Calculated properties

We ran rMS-RPBEl on CaRh2B2(010) (space group Fddd, no. 70) (slab thickness = 4.6 Å) (remark: doubtful: it includes the strain energy of another functional's geometry) and found that its surface energy σ is 1.64 J/m^2.
When a chlorine-for-carbon substitution (next to 4 Nb and 1 Ta) in TaNbC2 (space group P-3m1, no. 164) (on 1 of 16 sublattice sites) is calculated with rev-vdW-DF2, the D(E) averaged from about 0.4 eV below to about 0.4 eV above E_F is 0.387 states/eV per atom.
We ran r2SCAN on neutral antisite aluminum on the zirconium sublattice in Hf2ZrAl (space group P4/mmm, no. 123) (cell size N_atoms = 32) and found that its D(E) averaged from about 0.4 eV below to about 0.4 eV above E_F is 0.783 states/eV per atom.
We ran rVV10 on Ba2OsH6(111) (space group Fm-3m, no. 225) (slab thickness = 13.8 Å) and found that its ionization potential (IP) is 2.73 eV.
When a tantalum-for-tin substitution (site 2 of 2) in SnS2 (space group R-3m, no. 166) (on 1 of 12 sublattice sites) is calculated with rVV10 (remark: doubtful: the moment doesn't fit the electron count, so bands are partly filled on this k-mesh), the cell spin magnetic moment is 0.556 μB and the maximum spin magnetic moment on a single atom is 0.132 μB.
When ScAgSe2(10-10) (space group P-3m1, no. 164) (slab thickness = 16.7 Å) is calculated with r2SCAN, the E_vac − E_CBM is 4.55 eV.
We ran PBEsol on a (110)-cut slab of Ta4Rh (around 10 Å thick, {310} surface in the parent cubic setting, substitutional V on the outermost Ta sites) and found that its net spin moment is 0.42 μB per atom.
We ran LDA on a neutral vacant zirconium site (next to 12 Cr and 4 Zr) in Zr3Cr8Al (space group P3m1, no. 156) (cell size N_atoms = 36) and found that its D(E) averaged from about 0.4 eV below to about 0.4 eV above E_F is 1.150 states/eV per atom.
When MgHgZn2Se2S2 (space group Cm, no. 8) is calculated with r2SCANh+SOC, the calculated band gap is 1.95 eV.
When Cs2LaBiSe4 (space group P2/m, no. 10) is calculated with SevenNet-0 (machine-learned potential), the volume is 36.2 Å³/atom.
When MnPt3O8 (space group R-3m, no. 166) is calculated with rVV10 (remark: not the ground state), the enthalpy of formation is -0.90 eV atom⁻¹.
When a dysprosium-for-yttrium substitution in Y2PTe (space group P63/mmc, no. 194) (on 1 of 16 sublattice sites) is calculated with PBEsol, the D(E) averaged from about 0.4 eV below to about 0.4 eV above E_F is 0.520 states/eV per atom, the spin polarisation of the electronic states near the Fermi level is -26.09 %, the cell spin magnetic moment is 4.579 μB and the maximum spin magnetic moment on a single atom is 4.620 μB.